Ga on Al's site near the interface of Al2O3 on Al0.25Ga0.75N(0001), 4.8 Å into the amorphous Al2O3 from interface 1, the Ga face, (0001), of Al0.25Ga0.75N against Al2O3, at a site bonded to 4 O by HSE06 (remark: one site in one model; shallow levels aren't counted) -> charge state stable throughout the band gap of Al₀.₂₅Ga₀.₇₅N 0.00 e